DFT results

Na₃BSe₃ in #14, (100) surface
functional: r²SCAN
surface energy per unit area: 0.21 J/m2

SrCaLuInTe₄ in #10, temperature: 300
functional: Boltzmann equation in PET-MAD, on a structure that the potential relaxed and DFT didn't
mean LTC at 300 K (phonon Boltzmann equation, machine-learned force field): 1.31 W/m·K
MLIP-BTE lattice thermal conductivity κL in the best-conducting direction at 300 K: 1.42 W/m·K
lattice thermal conductivity along the least conductive direction at 300 K (BTE, machine-learned potential): 1.20 W/m·K
κL anisotropy (max/min) at 300 K from the phonon BTE with an ML potential: 1.18
mean lattice contribution to the thermal conductivity at 300 K with all elements monoisotopic (Boltzmann equation, machine-learnt potential): 1.32 W/m·K
MLIP-BTE average phonon linewidth normalized by frequency at 300 K: 4.62 %

Bi₂O₅ in #15
functional: r²SCAN+rVV10
E_form: -0.81 eV atom⁻¹

K₆NaMg₇H₈F₁₃ in #25
functional: r²SCAN, without spin-orbit coupling, at 300 K
m*_DOS,e: 0.87 m_0
density of states effective mass of holes mdh: 1.20 m_0